the study of doping limits (r2SCAN, against HSE06's band edges) run on Ag2ZnSiS4 (I-4) finished: E_CBM − E_pin for n-type doping = 1.19 eV, p-type pinning level E_pin − E_VBM = 0.24 eV, minimum of the electron and hole doping limits = 0.24 eV
the study of doping limits (r2SCAN, against HSE06's band edges) run on wurtzite-derived Mg2SbN3 (Cmc21) finished: E_CBM − E_pin for n-type doping = -0.63 eV, p-type pinning level E_pin − E_VBM = 0.89 eV
the study of doping limits (r2SCAN, against HSE06's band edges) run on chalcopyrite CuBSe2 (I-42d) finished: E_CBM − E_pin for n-type doping = 1.86 eV, p-type pinning level E_pin − E_VBM = -1.03 eV
the study of doping limits (r2SCAN, against HSE06's band edges) run on CaCuSb (P63/mmc) finished: E_CBM − E_pin for n-type doping = 0.47 eV, p-type pinning level E_pin − E_VBM = -1.59 eV, minimum of the electron and hole doping limits = -1.59 eV